a freestanding HfO<sub>2</sub> membrane with (001) faces and 6 cation layers, derived from the centrosymmetric Pbcn polymorph (reference cell for hkl: 4.9 × 5.7 × 5.2 Å, adsorbate loading per face: 2 H<sub>2</sub>O per 28 Å²) was studied in HSE06 on r²SCAN+rVV10 geometries (remark: the same calculation in r2SCAN+rVV10 missed its lab check), where its surface energy (mean of both faces, relative to the crystal and free H2O at 0 K) equals -0.15 J/m^2 and its energy of adsorption on the initially bare film, per H<sub>2</sub>O (negative when energetically favoured) equals -1.566 eV.

Within scalar-relativistic CCSD(T), an isolated pair of neutral Cd and W atoms (lowest electronic state found, classical scattering by the repulsive part of the potential, by centre-of-mass energy) (remark: not checked against measurements) is found to have a diffusion cross section at 100 eV of 5.39 Å² and a diffusion cross section at 300 eV of 3.46 Å².

Ca on Ga's site at the prismatic stacking fault on (11-20) in GaN [P63mc] (with a shift of 1/2[1-101], charge -1) was studied in DFT (r2SCAN), where its net atomic charge of Ca from Bader analysis, site nearest the fault plane equals 1.46 e, its nearest-neighbor distance of Ca on the site nearest the fault plane equals 2.207 angstrom, its Bader charge of Ca far from the fault equals 1.44 e and its distance between Ca and its closest neighboring atom, far from the fault equals 2.221 angstrom.

Within r²SCAN+rVV10//rev-vdW-DF2, CCCC(ads) → 2 C2(ads) on IrSi(011) (Si termination, cell axes b < a < c) (remark: the same calculation in rev-vdW-DF2 missed its lab check) is found to have an E<sub>a</sub> from the adsorbed reactant of 1.75 eV.

Within LAK + Boltzmann transport with a constant mean free path, Ta<sub>2</sub>Te<sub>3</sub> [C2/m, monoclinic] (relaxed using the r2SCAN functional, b the shortest axis and a the longest) (remark: not checked against measurements; without dispersion, so weakly bound layers or chains may lie too far apart) is found to have a relative resistivity change in a transverse magnetic field (orbital effect, averaged over three axes, B times mean free path of 100 T nm) of 1.5 %, a relative resistivity change in a transverse magnetic field (orbital effect, averaged over three axes, B times mean free path of 1000 T nm) of 51 %, an orbital contribution to the longitudinal magnetoresistance at Bλ = 100 T nm, averaged over x, y and z of 0.70 % and an orbital contribution to the longitudinal magnetoresistance at Bλ = 1000 T nm, averaged over x, y and z of 20 %.

CH<sub>2</sub>CHCH<sub>2</sub>/Pt(111) (1.29 nm² of surface per periodic cell) was studied in rev-vdW-DF2, where its work function Φ at 5.4 nm⁻² equals 4.21 eV, its mean Bader charge per adsorbate at 5.4 per nm² equals -0.08 e, its work function Φ at 6.2 nm⁻² equals 4.24 eV and its mean Bader charge per adsorbate at 6.2 per nm² equals -0.07 e.

dissociation of adsorbed CCCC(CF<sub>2</sub>)O into CCCC(CF)O* and F* on Al-terminated θ-CuAl<sub>2</sub>(001) was studied in optB88-vdW//rev-vdW-DF2 (remark: not checked against measurements; the surface itself rearranges), where its reaction energy with each species adsorbed separately equals -1.71 eV.

Within r²SCAN+rVV10, (benzene)(1,3-cyclohexadiene)ruthenium adsorbed on bare monoclinic WO3(001) (coverage 0.92 per nm², intact) (remark: the gap nearly closes, so it's sensitive to the cell and method) is found to have a Bader net charge on the adsorbed molecule or its fragments of 0.83 e, an adsorbate-induced shift of the vacuum level of -3.05 eV and an absolute value of the Hirshfeld magnetic moment on the adsorbate of 0.85 μ_B.

Cl substituting for Sc at the Σ5 (310)[001] symmetric tilt grain boundary in L1_2-Al<sub>3</sub>Sc (replacing Sc at the most open boundary site, coverage of one solute atom per 1.06 nm²) was studied in DFT (r2SCAN) (remark: not checked against measurements; the solute relaxes over 1 Å off that site), where its solute segregation energy, referenced to a substitutional site in bulk Al<sub>3</sub>Sc (negative values favour segregation) equals -1.81 eV.

Within rev-vdW-DF2, substitutional Br on one Si site 4.1 Å below the Si-terminated NbSi<sub>2</sub>(10-12) surface (remark: this method missed its lab check on pure metals) is found to have a reaction energy for substituting Br for Si, consuming HBr(g) and yielding ½ H<sub>2</sub>(g) and Si(s) of 2.67 eV.

Within rev-vdW-DF2//r²SCAN+rVV10, the reaction AsH3(g) → AsH2* + H* (dissociative adsorption) at the two atoms of one dimer (bare Ge and bare Ge) on adsorbate-free Si(001)-(2×1) surface whose three outermost layers are germanium (cell cross-section 2.36 nm² parallel to the surface) (remark: r2SCAN+rVV10 missed its lab check on barriers) is found to have an activation barrier from the adsorbed state of 0.79 eV, a saddle-point energy relative to the separated reactants of 0.17 eV and a reverse barrier height E<sub>b</sub>,rev of 1.53 eV.

A freestanding 0.64-nm-thick (001)-oriented thin film of TiSi<sub>2</sub> [Fddd, orthorhombic] (a < b < c, 3 atomic layers thick, ordered F adlayer on the top surface at 5.1 atoms/nm²) was studied in PBEsol on rescaled r²SCAN geometries (remark: functionals differ widely on its moments), where its electronic density of states D(E<sub>F</sub>) per atom of the conducting material equals 0.703 states/(eV atom).

Within DFT (r2SCAN), LiCaGe<sub>2</sub> [Pnma, orthorhombic] (at the r2SCAN equilibrium geometry, lattice constants ordered b < a < c) is found to have a ballistic-limit conductance per cross-sectional area, current crossing the (001) plane of 0.188 ×10¹⁵ S/m², a ballistic-limit conductance per cross-sectional area, current crossing the (100) plane of 0.206 ×10¹⁵ S/m², a ballistic-limit conductance per cross-sectional area, current crossing the (010) plane of 0.336 ×10¹⁵ S/m², a ballistic-limit conductance per cross-sectional area, current crossing the (110) plane of 0.334 ×10¹⁵ S/m², a ballistic-limit conductance per cross-sectional area, current crossing the (101) plane of 0.195 ×10¹⁵ S/m² and a ballistic-limit conductance per cross-sectional area, current crossing the (011) plane of 0.326 ×10¹⁵ S/m².

The jump of one host Al atom into a neighboring Al vacancy in HfAl [Cmcm] (2.62 Å jump with fractional vector 0, 0.14, 0.5) was studied in PBEsol + a wind-force scattering model (remark: the same calculation in r2SCAN missed its lab check; its sign is often wrong in transition metals), where its K (= Z*<sub>w</sub>·ρ, j ∥ jump direction, negative along the electron flow) equals -87 μΩ cm.

Within PBEsol at r²SCAN's lattice, an O dopant on a P site next to a Cd dopant on an In site (O<sub>P</sub>–Cd<sub>In</sub>) in zincblende InP [F-43m, cubic] (charge state 0, C_3v symmetry) (remark: the structure may be metastable in r2SCAN) is found to have an average distance between the defect O and its 3 neighbouring In atoms in a supercell of 64 lattice sites sampled at a single k-point of 2.207 angstrom.

the gas-phase reaction ReEt(CO)5 → Re(CO)5 + Et was studied in a collision-limit estimate on CCSD(T)//PBE0-D3(BJ) (remark: not checked against measurements), where its log10 of the upper limit to the high-pressure-limit rate constant (s⁻¹) at 200 °C equals -5.7, its log10 of the upper limit to the high-pressure-limit rate constant (s⁻¹) at 300 °C equals -1.3 and its log10 of the upper limit to the high-pressure-limit rate constant (s⁻¹) at 400 °C equals 1.7.